Within r²SCAN, a (100)-oriented surface of Sc4Co2GaGe (P4/mmm) (remark: on the Sc2CoGa side of (100), next to Co and Sc) is found to have an energy of CH4's fragments side by side in r2SCAN of -1.16 eV. The (112) surface of NdVO3 (Pnma) was studied in r²SCAN (remark: on (112), C next to Nd and V, H to O), where its energy of CH4's fragments side by side in r2SCAN equals 0.09 eV.